Q: What does revPBE give for C15 ZrV₂?
A: The longitudinal speed of sound is 4.71 km/s, the transverse speed of sound is 0.948 km/s and the Debye temperature is 125 K.
Experimentally, ZrV2 (Fd-3m) has a Debye temperature of 219 K (Laves phase, calorimetric).